First-principles data

monoclinic Pt7Ni5 (No. 10), neutral vacant Ni site (next to 6 Ni and 6 Pt), 24-site supercell; HSE06 (remark: doubtful: the cells may be in different spin or electronic states, so their differences needn't come from the stated change); density of states within about 0.4 eV of the Fermi level: 0.413 states/eV per atom; spin polarisation near the Fermi level: -16.81 %; net spin moment of the cell: 14.91 μB; largest spin moment on one atom: 1.416 μB
tetragonal La2TiIr4Ge3 (No. 115), neutral La interstitial, 30-site supercell; optB88-vdW (remark: doubtful: the average over energy may be far from the value at the Fermi level itself, and can even change the other way); density of states within about 0.4 eV of the Fermi level: 0.590 states/eV per atom
hexagonal ZrWN2 (No. 187), Hf substitutional on Zr, 1 out of 8; PBEsol (remark: doubtful); density of states within about 0.4 eV of the Fermi level: 0.378 states/eV per atom
TaMoN (P4/nmm), Re substituting for Ta, 1 in 8; HSE06; density of states within about 0.4 eV of the Fermi level: 0.263 states/eV per atom
cubic ZrRhZnIn (No. 216); PBEsol; density of states within about 0.4 eV of the Fermi level: 0.426 states/eV per atom
tetragonal Ti2Pd2Ni2InAl (No. 115), neutral vacant Pd site, 32-site supercell; PBEsol; density of states within about 0.4 eV of the Fermi level: 0.782 states/eV per atom
tetragonal TiTaAl2 (No. 123); r²SCAN+SOC; density of states within about 0.4 eV of the Fermi level: 0.561 states/eV per atom
monoclinic HfTi5C3 (No. 12), Sc substitutional on Hf, 1 out of 4; PBEsol; density of states within about 0.4 eV of the Fermi level: 0.705 states/eV per atom
trigonal TaSn3S7Se (No. 156); rev-vdW-DF2; density of states within about 0.4 eV of the Fermi level: 0.207 states/eV per atom
Ti2GaN MAX phase; WC; density of states within about 0.4 eV of the Fermi level: 0.435 states/eV per atom
cubic Ca2Ru2O7 (No. 227), Lu substitutional on Ca, 1 out of 8; HSE06 (remark: doubtful: the cells may differ in a second way, such as a distortion that only some of them made, so their differences needn't come from the stated change); density of states within about 0.4 eV of the Fermi level: 0.301 states/eV per atom
hexagonal Ru5Pt (No. 189), Au substitutional on Ru (next to 3 Pt and 9 Ru), 1 out of 30; HSE12s; density of states within about 0.4 eV of the Fermi level: 0.725 states/eV per atom
WMo2Ru5 (Fmm2); PBEsol; density of states within about 0.4 eV of the Fermi level: 0.843 states/eV per atom; shear modulus (Hill average): 155.8 GPa; Young's modulus (Hill average): 402.0 GPa; Poisson's ratio (Hill average): 0.290; longitudinal speed of sound in a polycrystal: 6.377 km/s; transverse speed of sound in a polycrystal: 3.467 km/s
tetragonal V8Ru (No. 139), Cr substitutional on vanadium (next to 2 Ru and 6 V), 1 out of 24; PBEsol; density of states within about 0.4 eV of the Fermi level: 1.161 states/eV per atom
hexagonal MgCu5 (No. 191), neutral vacant Cu site (8-fold site), 36-site supercell; HSE06; density of states within about 0.4 eV of the Fermi level: 0.271 states/eV per atom
monoclinic Ca3Pt7Al2 (No. 12); LDA; density of states within about 0.4 eV of the Fermi level: 0.428 states/eV per atom
tetragonal Ru2Ni3CuAl6 (No. 99), neutral Cu-on-Ru antisite defect (site 2 of 2), 48-site supercell; r²SCAN+rVV10; density of states within about 0.4 eV of the Fermi level: 0.347 states/eV per atom
tetragonal PdCuAsO (No. 129), neutral Pd-on-Cu antisite defect, 32-site supercell; r²SCAN-L; density of states within about 0.4 eV of the Fermi level: 0.575 states/eV per atom
triclinic GeSi3C3Sn (No. 1), neutral vacant Si site (site 6 of 6), 32-site supercell; r2SCAN; density of states within about 0.4 eV of the Fermi level: 0.174 states/eV per atom
tetragonal PtAu4 (No. 87), neutral vacant Au site, 30-site supercell; HSE06; density of states within about 0.4 eV of the Fermi level: 0.271 states/eV per atom
cubic Co21Ga2B6 (No. 225); r²SCAN+rVV10; density of states within about 0.4 eV of the Fermi level: 0.927 states/eV per atom; spin polarisation near the Fermi level: -59.59 %; largest spin moment on one atom: 2.069 μB
trigonal Ga3BAs4 (No. 156), neutral H interstitial, 32-site supercell; WC; density of states within about 0.4 eV of the Fermi level: 0.092 states/eV per atom
tetragonal SrRh2P2 (No. 139), As substitutional on P, 1 out of 10; PBEsol; density of states within about 0.4 eV of the Fermi level: 0.631 states/eV per atom
tetragonal Ni7GaP2 (No. 139), neutral vacant P site, 50-site supercell; HSE06; density of states within about 0.4 eV of the Fermi level: 0.315 states/eV per atom